Computed values

1. amorphous InGaZnO4 generated with a cooling rate of 3 K/ps, In atom (neighbours O at 2.12, 2.13, 2.18, 2.55 and 2.57 Å; H at 1.77 Å; nearest metal Ga at 3.31 Å; 1.77 Å from the defect) at an O vacancy holding one H (charge 0; as H on metal; the missing O was bonded to 1 In, 1 Ga and 2 Zn; nearest metals Ga at 1.8 Å, Zn at 2.1 Å, In at 2.4 Å, Zn at 2.5 Å and Ga at 3.5 Å): r²SCAN (remark: not checked against measurements; a learned potential made the glass; it may ionize in a larger cell; this method's Ga and In couplings were 30 to 70% too small in two measured radicals; the isotropic part lacks core polarization; this form is never the stable one in HSE06) a_iso(¹¹⁵In) 195 MHz, weakest principal hyperfine coupling to the indium-115 nucleus 184 MHz, ¹¹⁵In HFCC (intermediate-magnitude principal component) 186 MHz, principal value of A(¹¹⁵In) with the largest magnitude 216 MHz